First-principles data

Q: What does optB88-vdW on rev-vdW-DF2 geometries give for an ordered monolayer of the phosphonic acid C11H25O4P (R-PO(OH)2 → RPO3H* + H*, R = 11-hydroxyundecyl, H* on a surface anion) on adsorbate-free monoclinic HfO₂(001) surface (remark: not checked against measurements; a small difference, which magnifies errors; at one density or more, includes a rearrangement of the surface; at one density or more, protons moved, so the layer isn't quite the equation's product)?
A: The differential reaction energy per molecule from 2.53 to 3.79 molecules/nm² (negative = favorable) is -4.6 eV.

Q: What does a mean-field microkinetic model on r²SCAN+rVV10//rev-vdW-DF2 (worse than guessing on published processes) give for thermal ALD of Mo3Si on Si-terminated Mo3Si(110) from MoO2Cl2, then SiH3CH3 (doses: 10 Pa for 2 s then 100 Pa for 10 s, with 5 s purges) (remark: this model missed its lab check; some by-products' volatility is assumed; saturation is unsure, as dense layers rebuild the surface; no growth of Mo3Si, with solid C favoured; that may be false, as this functional puts deposition too far uphill)?
A: The net growth per cycle (GPC) of Mo at 100 °C is 0.00 atoms/nm² and the net growth per cycle (GPC) of Si at 100 °C is 0.00 atoms/nm².

Task: estimate the r2SCAN meta-GGA result for a Si dangling bond (backed by two Si and one Ge) with added OH near the interface of HfO2/SiO2 on Si0.75Ge0.25(001) strained to Si (depth 0.5 Å in Si₀.₇₅Ge₀.₂₅ from interface 1, upper Si₀.₇₅Ge₀.₂₅(001)/SiO₂ interface) (remark: one site in one model; the site was built around H, so may be tight; a lower structure may be missing; not checked against measurements).
Answer: binding energy (positive if bound) relative to a free OH radical, charge 0 before and after 4.74 eV, binding energy (positive if bound) relative to a free OH radical (Fermi level at the VBM of Si0.75Ge0.25) 4.74 eV, binding energy (positive if bound) relative to a free OH radical (Fermi level at mid-gap of Si0.75Ge0.25) 4.74 eV and binding energy (positive if bound) relative to a free OH radical (Fermi level at the CBM of Si0.75Ge0.25) 4.51 eV

Q: What does LAK on r²SCAN geometries give for an O atom (neighbours Ga at 1.82 Å (which has 4 O), Zn at 1.90 Å (4 O), Ga at 1.92 Å (3 O); 3.29 Å from the defect) at an O vacancy holding one H (charge -1; as H on metal; the missing O was bonded to 1 In and 2 Ga; nearest metals Ga at 1.7 Å, In at 1.8 Å, Ga at 2.3 Å, Ga at 3.2 Å and Ga at 3.3 Å) in amorphous indium gallium zinc oxide with an atomic ratio of In:Ga:Zn = 1:4:1 (remark: such values missed their lab check; a learned potential made the glass; metals trap two of the electrons, and in HSE06 such forms are almost never as stable as charge +1)?
A: The C_Q(¹⁷O) is 4.32 MHz and the asymmetry parameter η of the electric field gradient tensor is 0.17.

Task: estimate the RPBE//r²SCAN+rVV10 result for the reaction O-H* + O-MoO2Cl* → (O)2MoO2* + HCl (later ligand exchange; following O-H* + MoO2Cl2 → O-MoO2Cl* + HCl; the grafted Mo is bonded to one O of the surface) on Si(100)-(2×1), with one OH and one H on each dimer, and every OH on the same side of the row (1.18 nm² cell) (remark: r2SCAN+rVV10 missed its lab check on barriers).
Answer: forward reaction barrier, E_a,fwd 1.16 eV and E_a,rev (from adsorbed products) 0.58 eV

Task: estimate the r²SCAN + a Boltzmann size-effect model result for intermetallic SrPd₅ in No. 191 ((10-10) single crystal, transport along [0001], fully diffuse surface scattering (p = 0)) (remark: not checked against measurements; its bulk resistivity comes from a calculation that missed its lab check).
Answer: square-wire resistivity at 295 K and 5 nm linewidth 26.3 micro-ohm cm, square-wire resistivity at 295 K and 10 nm linewidth 21.9 micro-ohm cm and square-wire resistivity at 295 K and 20 nm linewidth 19.5 micro-ohm cm

Task: estimate the r²SCAN+rVV10 result for the reaction Ga-O + H2O → Ga-OH + H-O of one molecule with one Ga-O bond in amorphous Ga2O3 (at one 1.84 Å bond picked as typical, with the attacked Ga bonded to 4 O, and the leaving O to 3 Ga at angles of 114° and 114° to the bond, at the transition state) (remark: a learned potential made the glass; other bonds change too; the attacked bond doesn't fully break).
Answer: partial charge of the attacked gallium from Bader analysis 1.96 e, Bader charge on the leaving O atom -1.29 e, atoms-in-molecules (AIM) net charge of the molecule's oxygen -1.33 e and net Bader charge on the transferring H 0.61 e

Task: estimate the HSE06 on r²SCAN geometries result for an O atom (bonded to 2 In and 1 Ga; 2.83 Å from the defect) at an O vacancy holding one H (charge +1; as H on metal; the missing O was bonded to 3 In; nearest metals In at 1.9 Å, In at 2.1 Å, In at 2.1 Å, Zn at 3.2 Å and Zn at 3.4 Å) in amorphous InGaZnO4 of low density (4.75 g/cm³) (remark: such values missed their lab check; a learned potential made the glass).
Answer: C_Q(¹⁷O) 3.16 MHz